First-principles data

| compound | symmetry | case | functional | remark | result |
|---|---|---|---|---|---|
| tetragonal ScCu$_2$PS$_2$ | I4/mmm, tetragonal | -1% uniaxial deformation along [100] | DFT-PBEsol | - | density of states within about 0.2 eV of the Fermi level 0.722 states/eV per atom; energy relative to the unstrained cell 0.727 meV/atom |
| cubic palladium monosilicide (PdSi) | P2$_1$3, cubic | at the lattice parameters of CoSi | r2SCAN+rVV10 | - | density of states within about 0.2 eV of the Fermi level 0.284 states/eV per atom |
| rhombohedral GaBAsSb | R3m, rhombohedral | - | revPBE | - | density of states within about 0.2 eV of the Fermi level 0.363 states/eV per atom; mean Fermi velocity 8.731 10⁵ m/s |
| orthorhombic PdCuSn$_2$ | Pnnm, orthorhombic | at the lattice parameters of AuCuSn$_2$ | RPBE | - | density of states within about 0.2 eV of the Fermi level 0.484 states/eV per atom |
| rock-salt titanium mononitride | - | (001)-plane biaxial strain: +1.5% | DFT-PBEsol | - | density of states within about 0.2 eV of the Fermi level 0.417 states/eV per atom; mean Fermi velocity 7.111 10⁵ m/s; energy relative to the unstrained cell 8.410 meV/atom; mean in-plane stress, positive in tension 9.723 GPa |
| trigonal NbTiS$_3$Se | P3m1, trigonal | - | PBE+D3(BJ) | doubtful: the average over energy may be far from the value at the Fermi level itself, and can even change the other way | density of states within about 0.2 eV of the Fermi level 0.600 states/eV per atom |
| L11 PtCu | R-3m | +2% uniaxial strain along [0001] | WC | - | density of states within about 0.2 eV of the Fermi level 0.431 states/eV per atom; mean Fermi velocity 7.424 10⁵ m/s |
| cubic CrRh$_3$ | Pm-3m, cubic | - | DFT-r2SCAN | - | density of states within about 0.2 eV of the Fermi level 1.018 states/eV per atom; mean Fermi velocity 4.788 10⁵ m/s; spin polarisation near the Fermi level 22.34 %; largest spin moment on one atom 2.936 μB |
| tetragonal ThPt$_2$Si$_2$ | P4/nmm, tetragonal | - | DFT-PBEsol | - | density of states within about 0.2 eV of the Fermi level 0.330 states/eV per atom |
| L12 Pt$_3$Sn | Pm-3m, cubic | - | SCAN | - | density of states within about 0.2 eV of the Fermi level 0.294 states/eV per atom; mean Fermi velocity 3.370 10⁵ m/s |
| rhombohedral PdAu | R-3m, rhombohedral | (0001)-plane biaxial strain: -0.5% | DFT-PBEsol | - | density of states within about 0.2 eV of the Fermi level 0.639 states/eV per atom; mean Fermi velocity 5.273 10⁵ m/s; energy relative to the unstrained cell 0.681 meV/atom; mean in-plane stress, positive in tension -1.438 GPa |
| cubic palladium (Pd) | Fm-3m, cubic | - | DFT (LDA) | - | density of states within about 0.2 eV of the Fermi level 2.118 states/eV per atom; mean Fermi velocity 2.990 10⁵ m/s |
| tetragonal HfTi$_2$N$_2$O | I4mm, tetragonal | - | DFT-PBEsol | - | density of states within about 0.2 eV of the Fermi level 0.463 states/eV per atom |
| CdCrS2 | R3m | on the lattice of CdCrSe2 | DFT (LDA) | - | density of states within about 0.2 eV of the Fermi level 0.604 states/eV per atom; mean Fermi velocity 2.465 10⁵ m/s; spin polarisation near the Fermi level 100 %; largest spin moment on one atom 3.746 μB |
| Nb2SSeTe2 | P3m1 | - | DFT (LDA) | - | density of states within about 0.2 eV of the Fermi level 1.167 states/eV per atom |
| VPt2S6 | C2/m | - | PBE+D3(BJ) | - | density of states within about 0.2 eV of the Fermi level 0.436 states/eV per atom; spin polarisation near the Fermi level 74.93 %; largest spin moment on one atom 1.213 μB |
| RhCo | P3m1 | - | DFT-r2SCAN | not the ground state | density of states within about 0.2 eV of the Fermi level 1.071 states/eV per atom; mean Fermi velocity 3.358 10⁵ m/s; spin polarisation near the Fermi level -27.07 %; largest spin moment on one atom 2.081 μB |
| WPtPd | Imm2 | -1.2% biaxial strain in the (001) plane | DFT-r2SCAN | - | density of states within about 0.2 eV of the Fermi level 0.522 states/eV per atom; mean Fermi velocity 5.391 10⁵ m/s |
| tetragonal Sc$_3$V$_3$Tl$_2$C$_2$ | P-4m2, tetragonal | (110)-plane biaxial strain: -0.5% | DFT-PBE | - | density of states within about 0.2 eV of the Fermi level 0.556 states/eV per atom; spin polarisation near the Fermi level -9.67 %; largest spin moment on one atom 1.062 μB; energy relative to the unstrained cell 0.710 meV/atom; mean in-plane stress, positive in tension -1.262 GPa |
| NbWSe4 | - | sheet, +0.5% biaxial strain in its plane | GFN1-xTB (tight binding) | - | density of states within about 0.2 eV of the Fermi level 0.688 states/eV per atom; energy relative to the unstrained cell 0.475 meV/atom; mean in-plane stress, positive in tension 0.412 N/m |
| cubic Ru$_2$NiAl | Fm-3m, cubic | under an applied pressure of 4 GPa | DFT-PBE | - | density of states within about 0.2 eV of the Fermi level 1.102 states/eV per atom; mean Fermi velocity 2.788 10⁵ m/s |
| Ge2SiC | P-4m2 | -2% biaxial strain in the (100) plane | optB86b-vdW | - | density of states within about 0.2 eV of the Fermi level 0.070 states/eV per atom; energy relative to the unstrained cell 9.920 meV/atom; mean in-plane stress, positive in tension -4.851 GPa |
| ScGaAl2P4 | P4/mmm | - | DFT-PBE | - | density of states within about 0.2 eV of the Fermi level 0.278 states/eV per atom |
| hexagonal Pd$_6$GeSi$_2$ | P-62m, hexagonal | (0001)-plane biaxial strain: +1% | DFT-PBE | - | density of states within about 0.2 eV of the Fermi level 0.210 states/eV per atom |